Simulation summary

[PET-OMat-S (machine-learned potential)] Sn3Pb3Si2 in No. 156 (remark: without LO-TO splitting): highest optical phonon frequency at Γ = 389 cm⁻¹
[DFT (r2SCAN)] W2ZnO4 in No. 227, under biaxial strain of -2.25% in the (111) plane, other dimensions fixed: mean nearest-neighbour (NN) spacing = 1.902 Å, shortest W–X distance (X in the first shell) = 2.094 Å, longest W bond length in the first coordination shell = 2.094 Å
[evGW@r2SCAN] CaIn2As2 in No. 166: theoretical energy band gap = 0.52 eV
[DFT (PBEsol)] BaAg2Se2 in P-3m1, on the lattice of SrAg2Se2 (remark: without LO-TO splitting): highest optical phonon frequency at Γ = 180 cm⁻¹
[DFT (r2SCAN)] TiPdNiAu in No. 119: room-temperature resistivity = 11.1 micro-ohm cm
[rVV10] TaReS3Te in No. 156 (remark: doubtful): magnetic moment per atom = 0.06 μ_B/atom
[HSE06+D3(BJ)] ZrMo3S5Te3 in No. 156: min. optical phonon freq. at Γ (imag. as negative) = 23.24 cm⁻¹
[hybrid DFT (HSE06)] ordered Mg0.75Hg0.25Se in No. 65: theoretical minimum direct band gap = 0.450 eV
[DFT (PBEsol)] Ti5Mo3 in No. 65: room-temperature resistivity = 37.8 micro-ohm cm
[DFT-LDA] WTi2Pt in No. 123: ΘD (elastic) = 354.6 K
[vdW-DF2] ZrRuCl6 in No. 157: theoretical minimum direct band gap = 1.400 eV
[hybrid DFT (HSE06)] TaAu in No. 129: theoretical energy band gap = 0.00 eV